Computed values

Crystal  Space group  Theory  Remark  Alloy formation enthalpy from the Pm-3m parent compounds SrTiO3 and SrSnO3 [meV per atom]
O6SnSr2Ti  Fm-3m  RPA@r2SCAN  doubtful: the cell and its end members may not have kept one structure  -5.031